r2SCAN+U gives Fe2O(AsO4) (C2/c) a formation energy per atom of -1.6 eV atom⁻¹. DFT-r2SCAN predicts that CaPd₄Si₂ (calcium palladium silicide) (P4₂/mnm) has a formation energy per atom of -0.8 eV atom⁻¹. r2SCAN+rVV10 predicts that AuWSe₃ (gold tungsten selenide) (P2) has a formation energy per atom of -0.4 eV atom⁻¹. r2SCAN+rVV10 gives Ru₂InSb₅ (ruthenium indium antimonide) (Pmn2₁) a formation energy per atom of -0.1 eV atom⁻¹. DFT-r2SCAN gives CrGe₂ (chromium germanide) (P6₂22) (NM calculation) a formation energy per atom of 0.3 eV atom⁻¹. DFT-r2SCAN predicts that CrTcO₄ (chromium technetium oxide) (I4₁md) has a formation energy per atom of -2.0 eV atom⁻¹. DFT-HSE06 predicts that CaRu₂O₅ (calcium ruthenium oxide) (Pnma) has a formation energy per atom of -1.5 eV atom⁻¹. r2SCAN+rVV10 predicts that L12 Fe₃Ge has a formation energy per atom of -0.1 eV atom⁻¹. optB86b-vdW predicts that RuTa₃S₈ (ruthenium tantalum sulfide) (Imm2) has a formation energy per atom of -1.0 eV atom⁻¹. DFT-r2SCAN gives Ca3Se4 (P-3m1) a formation energy per atom of -1.9 eV atom⁻¹. DFT-r2SCAN gives NiCu₆Sn intermetallic (Pmmn) a formation energy per atom of 0.0 eV atom⁻¹. DFT-HSE06 gives PdTi₃O₈ (palladium titanium oxide) (Pmmm) a formation energy per atom of -2.4 eV atom⁻¹. DFT-r2SCAN predicts that Y3B2 (Cmmm) has a formation energy per atom of -0.3 eV atom⁻¹. r2SCAN+rVV10 predicts that Cu₂Hg₂SiSe₅ (P-4) (NM calculation) has a formation energy per atom of -0.3 eV atom⁻¹. DFT-r2SCAN predicts that HfZr₂C (hafnium zirconium carbide) (R-3m) has a formation energy per atom of -0.5 eV atom⁻¹. DFT-r2SCAN predicts that Ag₃B₂ (silver boride) (P2₁/c) has a formation energy per atom of 0.1 eV atom⁻¹. revTPSS gives YFe₂GaGe (yttrium iron gallium germanide) (I4mm) a formation energy per atom of -0.5 eV atom⁻¹. r2SCAN+rVV10 predicts that Cr₄Pd intermetallic (I4/mmm) has a formation energy per atom of 0.1 eV atom⁻¹. DFT-r2SCAN predicts that W4CrFePtCu (P4/nmm) has a formation energy per atom of 0.0 eV atom⁻¹. DFT-r2SCAN gives Fe₆Al₅Ge (iron aluminum germanide) (P2/m) a formation energy per atom of -0.2 eV atom⁻¹. DFT-r2SCAN predicts that BaAlO₂(O₂) (P1) has a formation energy per atom of -2.4 eV atom⁻¹. DFT-r2SCAN predicts that Ni9N (R3) has a formation energy per atom of 0.0 eV atom⁻¹. r2SCAN+rVV10 gives GaMoSbSe5 (P3) a formation energy per atom of -0.5 eV atom⁻¹. DFT-r2SCAN gives tetragonal BaC2 (I4/mmm) a formation energy per atom of -0.1 eV atom⁻¹. In experiments on it, the formation enthalpy is -0.26 eV/atom (298 K).